Computed values

When a neutral C interstitial in HfTa5C6 (space group C2/m) (36-atom cell) is calculated with HISS, the near-Fermi-level density of states (DOS, window half-width ≈ 0.4 eV) is 0.209 states/eV per atom. We ran DFT-PBEsol on a neutral V_Se center in Ni1 Pd3 Se4 (space group P4_2/m) (32-atom cell) (remark: doubtful: the average over energy may be far from the value at the Fermi level itself, and can even change the other way) and found that its near-Fermi-level density of states (DOS, window half-width ≈ 0.4 eV) is 0.385 states/eV per atom.